Calculated properties

transition-state theory on HSE06-D3(BJ)//r²SCAN+rVV10 run on a-SiO2 (4.1 OH/nm²), reaction [C6H14Si]H* + RuO4 → [C6H14Si]ORuO2(OH)* at a full inhibitor layer of butyl(dimethylamino)dimethylsilane (bound by SiMe2(nBu)(NMe2) + H* → SiC6H15* + C2H7N; 2.1 per nm²), less one molecule per cell,, 1.45 nm² cell, gas at 10 Pa (remark: not checked against measurements; one patch of a glass that a learned potential made; the slab has a lower form; with estimated vibrations) finished: Arrhenius parameter E_a for the rate constant from the adsorbed state at 250 °C = 1.02 eV, log10 of the forward rate constant from the adsorbed state (s⁻¹) at 250 °C = 2.2, log10 of the backward rate constant (s⁻¹) at 250 °C = -8.7, log10 of the reaction probability per surface collision at 250 °C = -8.7